Computed values

monoclinic CaN4Sr in C2, #5, substitutional barium impurity at the calcium site (Ba_Ca), 11.1% Ba-doped / optB86b-vdW / electronic DOS in a window of about ±0.4 eV centered on the Fermi energy: 0.472 states/eV per atom
A15 V3Pd in Pm-3n, W substituting for Pd, 1 in 8 / vdW-DF3-opt2 / electronic DOS in a window of about ±0.4 eV centered on the Fermi energy: 1.231 states/eV per atom
Sc6Zn5Si in Cmmm / BEEF-vdW / electronic DOS in a window of about ±0.4 eV centered on the Fermi energy: 0.753 states/eV per atom
Sc5SbTe4 in I4/m, neutral C interstitial, 30-atom cell / DFT (r2SCAN) / electronic DOS in a window of about ±0.4 eV centered on the Fermi energy: 0.582 states/eV per atom
A15 SnV3 in Pm-3n, #223, substitutional titanium impurity at the tin site (Ti_Sn), 12.5% Ti-doped / HISS / electronic DOS in a window of about ±0.4 eV centered on the Fermi energy: 0.723 states/eV per atom
tetragonal Ge2W in I4/mmm, #139, substitutional lithium impurity at the germanium site (Li_Ge), 1 out of 18 / DFT (r2SCAN) / electronic DOS in a window of about ±0.4 eV centered on the Fermi energy: 0.300 states/eV per atom
Ti2Nb2CN3 in C2/m / hybrid DFT (HSE06) / electronic DOS in a window of about ±0.4 eV centered on the Fermi energy: 0.252 states/eV per atom
Mo2AsP2 in Cm / DFT (PBEsol) / electronic DOS in a window of about ±0.4 eV centered on the Fermi energy: 0.251 states/eV per atom / energy relative to the composition-weighted average of Mo2P3 and Mo2As3 in their P-6m2 forms: 30.48 meV atom⁻¹
rhombohedral Al4C5Zr2 in R-3m, #166, substitutional platinum impurity at the aluminum site (Pt_Al) (site 2 of 2), 25% Pt-doped / DFT (r2SCAN) / electronic DOS in a window of about ±0.4 eV centered on the Fermi energy: 0.150 states/eV per atom
cubic perovskite FeO3Sr in Pm-3m, #221, substitutional zinc impurity at the iron site (Zn_Fe), 1 out of 8 / DFT (PBEsol) / electronic DOS in a window of about ±0.4 eV centered on the Fermi energy: 0.196 states/eV per atom / spin polarization ratio near the Fermi energy: -21.09 % / total spin moment per cell: 22.98 Bohr magnetons / largest local spin magnetic moment μ_spin: 2.590 Bohr magnetons
cubic Co7Hf4Si6 in Im-3m, #229 / vdW-DF-cx / electronic DOS in a window of about ±0.4 eV centered on the Fermi energy: 0.488 states/eV per atom
hexagonal Ni12P7Sc2 in P-6, #174, neutral scandium monovacancy (V_Sc) (18-fold site), cell size N_atoms = 42 / DFT (PBEsol) / electronic DOS in a window of about ±0.4 eV centered on the Fermi energy: 0.552 states/eV per atom
tetragonal LaPRh in I41md, #109 / hybrid DFT (HSE06) / electronic DOS in a window of about ±0.4 eV centered on the Fermi energy: 0.423 states/eV per atom
BaZn3Ga in I4mm / hybrid DFT (HSE06) / electronic DOS in a window of about ±0.4 eV centered on the Fermi energy: 0.465 states/eV per atom
trigonal AlAs3Ga5N3 in P3m1, #156 / DFT (r2SCAN) / electronic DOS in a window of about ±0.4 eV centered on the Fermi energy: 0.076 states/eV per atom
tetragonal AuIr2Ti2 in P4/mbm, #127, substitutional palladium impurity at the iridium site (Pd_Ir), 1 out of 12 / hybrid DFT (HSE06) / electronic DOS in a window of about ±0.4 eV centered on the Fermi energy: 0.429 states/eV per atom
hexagonal C2SnZr3 in P63/mmc, #194, neutral carbon monovacancy (V_C), cell size N_atoms = 36 / DFT (PBEsol) / electronic DOS in a window of about ±0.4 eV centered on the Fermi energy: 0.360 states/eV per atom
tetragonal IrO4Ti in I41md, #109 / DFT (PBEsol) (remark: doubtful: the average over energy may be far from the value at the Fermi level itself, and can even change the other way) / electronic DOS in a window of about ±0.4 eV centered on the Fermi energy: 0.428 states/eV per atom
trigonal C2Hf2NTi in P3m1, #156, substitutional phosphorus impurity at the carbon site (P_C) (next to 3 Hf and 3 Ti), 1 out of 8 / hybrid DFT (HSE06) / electronic DOS in a window of about ±0.4 eV centered on the Fermi energy: 0.215 states/eV per atom
monoclinic In5Pt in C2/m, #12, substitutional thallium impurity at the indium site (Tl_In) (site 3 of 4), 1 out of 20 / hybrid DFT (HSE06) (remark: doubtful) / electronic DOS in a window of about ±0.4 eV centered on the Fermi energy: 0.206 states/eV per atom
orthorhombic Mo2Se8TaW in Imm2, #44, substitutional scandium impurity at the molybdenum site (Sc_Mo), 1 out of 4 / r²SCAN+D3(BJ) (remark: doubtful: the cells may differ in a second way, such as a distortion that only some of them made, so their differences needn't come from the stated change) / electronic DOS in a window of about ±0.4 eV centered on the Fermi energy: 0.466 states/eV per atom
YPtAg2 in I4/mmm, In substituting for Ag, 1 in 18 / BEEF-vdW / electronic DOS in a window of about ±0.4 eV centered on the Fermi energy: 0.317 states/eV per atom
monoclinic AlMo6Ti in C2/m, #12 / r²SCAN+D3(BJ)-ATM / electronic DOS in a window of about ±0.4 eV centered on the Fermi energy: 0.687 states/eV per atom
tetragonal FeGaMn2N in P4/mmm, #123, substitutional vanadium impurity at the manganese site, 1 out of 12 / rMS-RPBEl (remark: doubtful) / electronic DOS in a window of about ±0.4 eV centered on the Fermi energy: 0.652 states/eV per atom / spin polarization ratio near the Fermi energy: -20.44 % / total spin moment per cell: 22.85 Bohr magnetons / largest local spin magnetic moment μ_spin: 2.350 Bohr magnetons